Calculations on H_i point defect near the interface of a-Al2O3 on a-InGa3Zn2O8 (d = 1.3 Å from interface 2 into a-InGa3Zn2O8, bonding: 1 O (q = +1), 1 Ga + 1 In (q = -1), EF = VBM of a-InGa3Zn2O8, reference: molecular H2) with HSE06 (remark: one site in one model; not checked against measurements) yield a formation energy (charge +1) of -3.18 eV and a formation energy (charge 0) of 2.45 eV.
With PBEsol ΔSCF on r²SCAN+rVV10 geometries, we obtain for a C atom (in C2H6ClSi; bonded to 3 H and Si; one of 2 alike) of reacted SiMe2Cl2 (split into C2H6ClSi (on Ni and Si) and Cl (on Si)) on clean NiSi(010) slab (Miller indices referred to the Pnma cell with b shortest) (adsorbate coverage of 0.89 per nm²) (remark: not checked against measurements; the thin slab distorts; the surface is metastable, as it has a lower form; other products may be lower) a core-level C 1s binding-energy shift (relative to C bonded to 3 H and Si in gaseous SiMe2Cl2, after adding the adsorbate-free surface's work function) of -1.71 eV.
With RPBE//r²SCAN+rVV10, we obtain for the etch step (*O)3SiCl + HF(g) + H2O(g) → (*O)2SiClF + *OH + H2O(g) (HF breaking the Si-O back bond, with H2O as the proton's relay) on α-cristobalite SiO2(101) with 4.9 single silanols per nm² (1.63 nm² cell) (remark: not checked against measurements; a better way to the gas may need less) a desorption energy of the gaseous product of 0.08 eV.
Calculations on CaNi2Si in P6_3/mmc with r2SCAN (remark: not checked against measurements) yield a share of the Fermi surface area (open sheets) of 96 % and a share of the Fermi surface area (closed hole pockets) of 4 %.
Calculations on rhodium in place of an titanium atom in amorphous Ti42C17N41 (averaged over the different sites) with r2SCAN (remark: a learned potential made the glass) yield a Bader charge of Rh of 0.44 e, a Bader volume of Rh of 14.8 Å³, a magnetic moment of Rh of 0.0 μB and a distance from Rh to its nearest atom of 2.03 Å.
With scalar-relativistic ωB97M-V, we obtain for an isolated pair of neutral Ti and Ba atoms (lowest electronic state found, relative to the separate atoms) (remark: not checked against measurements) an interaction energy (0.3 Å apart) of 7777.8 eV, an interaction energy (0.35 Å apart) of 5261.1 eV, an interaction energy (0.4 Å apart) of 3713.6 eV, an interaction energy (0.45 Å apart) of 2702.3 eV, an interaction energy (0.5 Å apart) of 1973.8 eV and an interaction energy (0.6 Å apart) of 1080.0 eV.
Calculations on the reaction SiMe3(NMe2) → C5H14NSi* + H* (by C-H scission, with the H going to the surface's Cl; SiMe3(NMe2) = (dimethylamino)trimethylsilane) on Cu(100), with half a layer of Cl in fourfold hollows (c(2×2)) (1.01 nm² supercell, gas pressure 10 Pa) with transition-state theory on r²SCAN+rVV10 (remark: this method missed its lab check on sticking probabilities; with estimated vibrations) yield a log10 of the prefactor of the reaction from the adsorbed state in s⁻¹ (250 °C) of 11.4 and a log10 of the rate constant of the reaction from the adsorbed state in s⁻¹ (250 °C) of -8.8.
Calculations on Hf(NMe2)4 adsorbed on Mo(110), with half a layer of O in threefold hollows (2×1) (coverage 0.89 × 10¹⁴ cm⁻², molecular state) with r²SCAN+rVV10 (remark: not checked against measurements; partly dissociated, with a bond stretched by over 18%; at best metastable, as a reacted form is lower in r2SCAN+rVV10) yield an adsorption energy (negative if bound) of -3.36 eV.
With optB88-vdW//rev-vdW-DF2, we obtain for a layer of adsorbed methylcyclopentadienyl on Ir(111) (simulation cell of 1.61 nm² in the surface plane) (remark: not checked against measurements) a mean formation energy per adsorbate (0.6 per nm², against CH4(g) and H2(g)) of 4.16 eV, a mean formation energy per adsorbate (1.2 per nm², against CH4(g) and H2(g)) of 4.26 eV, a mean formation energy per adsorbate (1.9 per nm², against CH4(g) and H2(g)) of 4.35 eV, a mean formation energy per adsorbate (2.5 per nm², against CH4(g) and H2(g)) of 4.41 eV and a mean formation energy per adsorbate (3.1 per nm², against CH4(g) and H2(g)) of 4.99 eV.
With harmonic transition-state theory on r²SCAN+rVV10//rev-vdW-DF2, we obtain for the surface reaction CH2NH2_ads → CH2NH_ads + H_ads on CoAl(110), Al/Co termination (remark: the same calculation in rev-vdW-DF2 missed its lab check on barriers; the slab's lower magnetic state isn't used) a log10 of the forward rate constant in s⁻¹ (200 °C) of 5.7, a log10 of the forward rate constant in s⁻¹ (300 °C) of 7.0, a log10 of the forward rate constant in s⁻¹ (400 °C) of 7.9 and a log10 of the backward rate constant in s⁻¹ (300 °C, per site at unit coverages) of -3.0.
Calculations on gaseous VH (name: vanadium monohydride) with PBE0-D3(BJ)//ωB97X-D3(BJ) (remark: not checked against measurements) yield a vertical ionization energy of 7.13 eV, an adiabatic ionization energy of 7.13 eV, a vertical electron affinity of 0.42 eV, an adiabatic electron affinity of 0.45 eV and an anion vertical detachment energy of 0.47 eV.
Calculations on the gas-phase reaction Nb(OiPr)5 → NbH(OiPr)4 + Me2CO with transition-state theory on r²SCAN-D4//PBE0-D3(BJ) (remark: not checked against measurements; the saddle lies below the separated products) yield a log10 of the high-pressure rate constant in s⁻¹ (200 °C) of -4.1, a log10 of the high-pressure rate constant in s⁻¹ (300 °C) of -1.1 and a log10 of the high-pressure rate constant in s⁻¹ (400 °C) of 1.0.
With r²SCAN ΔSCF on r²SCAN+rVV10 geometries, we obtain for a C atom (in CH3; bonded to 3 H, and to 3 W of the surface; one of 2 alike) of reacted InMe3 (split into CH3In (on W) and 2 × CH3 (on W)) on clean W(110) surface (adsorbate coverage of 0.88 per nm²) (remark: its lab check passed, but had no case like this; other products may be lower) a core-level C 1s binding energy (from the Fermi level, calibrated to one measured line) of 284.45 eV.
With rev-vdW-DF2, we obtain for the decomposition of adsorbed Al(acac)I into adsorbed AlI and adsorbed acetylacetonate on IrAl(110) with Al/Ir termination (acac: acetylacetonate) (remark: DFT didn't follow the whole path) a Al-O distance in the transition state (breaking bond) of 2.71 Å, a magnitude of the transition state's imaginary frequency (rigid slab) of 137 cm-1, a net Bader charge on the adsorbate in the transition state of -0.20 e and a zero-point correction to the forward barrier of -0.05 eV.
Calculations on polar Pca2₁ ZrO2 with cation-site fractions of 6.25% Al and 6.25% Ta (ε_biax = -2%, (001) film, one Zr28Al2Ta2O64 SQS, monodomain, axes: 1 long, 3 along P (P = 0 in fluorite)) with r²SCAN+rVV10 (remark: not checked against measurements) yield an elastic constant C11 of 424 GPa, an elastic constant C22 of 385 GPa, an elastic constant C33 of 397 GPa, an elastic constant C23 of 148 GPa, an elastic constant C13 of 127 GPa and an elastic constant C12 of 183 GPa.
With r²SCAN with HSE06 band edges, we obtain for a C interstitial (C_i) in zinc blende boron monophosphide (remark: a lower state may be missing) a highest stable charge of 1 e and a lowest stable charge of -1 e.
Calculations on Ni/1H-WSe2 monolayer with one upper-face Se monovacancy (one Ni atom, no substrate) with RPBE on r²SCAN+rVV10 geometries (remark: not checked against measurements; the path crosses beside the opening) yield a barrier to pass through the sheet from where it lands (from above) of 3.13 eV and a barrier to pass through the sheet from where it lands (from below) of 1.47 eV.
With RPA@PBEsol//r²SCAN+rVV10, we obtain for AlCl3 over fluorinated c-Y2O3(111) (bixbyite, 3.1 F_br per nm²) (coverage 0.52 × 10¹⁴ cm⁻², molecular state) (remark: not checked against measurements; counts from the monomer, though the vapour can be largely dimers) an adsorption energy (negative if bound) of -3.36 eV.
With PBEsol on HSE06 geometries, we obtain for a substitutional Na impurity at the Ga site (NaGa) in β-gallia in C2/m (charge -1, spin 1/2, on the Ga site with 6 O at a mean 2.00 Å, about C1 symmetry, nucleus: Ga with 4 O at 1.83 to 1.85 Å, 3.16 Å from the atom with the most spin) a quadrupole coupling eQVzz/h of ⁶⁹Ga of 12.9 MHz and a net spin on the atom (in its Voronoi cell) of -0.002 electrons.
Calculations on the reaction Si-H* + MoO2Cl2 → Si-(MoO2Cl2·H)* on Si(110) surface with each topmost Si atom capped by one hydrogen atom (lateral cell area: 1.25 nm²) with r²SCAN+rVV10 (remark: this method missed its lab check on barriers) yield an activation barrier (from the adsorbed state) of 0.82 eV and a transition-state energy (relative to the separated reactants) of 0.47 eV.
Calculations on the reaction B2* → 2 B* on Al/Rh-terminated RhAl(110) with rev-vdW-DF2 (remark: not checked against measurements) yield a reaction energy (each species adsorbed separately) of -0.50 eV.
With harmonic transition-state theory on optB88-vdW//rev-vdW-DF2, we obtain for HCN* dissociation to CH* and N* on HfN(100) with mixed Hf/N termination (remark: the same calculation in rev-vdW-DF2 missed its lab check on barriers; the program warned about an electronic state; a much lower path may exist) a log10 of the forward rate constant in s⁻¹ (200 °C) of -14.3, a log10 of the forward rate constant in s⁻¹ (300 °C) of -9.6, a log10 of the forward rate constant in s⁻¹ (400 °C) of -6.3, a log10 of the backward rate constant in s⁻¹ (300 °C, per site at unit coverages) of 7.1 and a log10 of the reaction probability per collision from the gas (300 °C) of -9.6.
Calculations on 3C-SiC (space group F-43m) doped with 1.8×10²¹ cm⁻³ P occupying 3.7% of the Si sites (neutral dopants in a periodic supercell, undoped r2SCAN lattice parameters, without SOC) with TASK on r²SCAN geometries (remark: not checked against measurements) yield a shift of the valence band edge on doping (aligned at the host's cores) of -0.059 eV, a spectral weight kept by the valence band edge of 98 %, a share of the valence band edge on P of 0.8 %, a shift of the conduction band edge on doping (aligned at the host's cores) of -0.120 eV, a spectral weight kept by the conduction band edge of 99 % and a share of the conduction band edge on P of 5.8 %.
Calculations on the third transition state in the aqueous cleavage of the Al-O bond of Al(OH)F(H2O)-OAl(OH)2(H2O) (a cluster model of Al2O3) by H2O2 (keeping its O-O bond) (3 further explicit waters, etchant at 1 mol/L, a path on which the metal first binds the new group; at this point: Al-O breaks) with B3LYP-D4/C-PCM yield a Al-O distance (bond to the leaving group) of 2.965 Å and a magnitude of the imaginary frequency of 58 cm-1.